First-principles data

Compound  Symmetry  Method  Result
Rb2TiWN4  No. 82  HSE  CBM effective mass 0.55 m0
Cd3Mg2STe4  No. 8  HSE  calculated bandgap 1.97 eV